First-principles data

| Formula | Case | Theory | Remark | Surface stress along the 5.08 Å cell edge (tensile positive) [N/m] | Surface stress in the in-plane direction orthogonal to the 5.08 Å edge of the surface cell (positive values tensile) [N/m] | Magnitude of the surface shear stress along the 5.08 Å cell edge [N/m] |
|---|---|---|---|---|---|---|
| substrate-free ZrO2 film 6 cation layers thick, cut parallel to the (100) plane of the antipolar Pbca crystal | indexing cell: 10.1 × 5.3 × 5.1 Å, adsorbates: none | r2SCAN+rVV10 | not checked against measurements | -2.37 | 0.65 | 0.00 |